I (P2/c) by rVV10 => unit cell dimension a 4.441 Å, unit-cell edge length b 4.715 Å, c 8.920 Å, crystal density 4.986 g/cc, ⟨dNN⟩ 3.005 Å, angle between the a and c axes of the conventional cell 115.2 deg [experiment: I (Cmce): density = 4.95 g/cm³ (298 K, X-ray density)]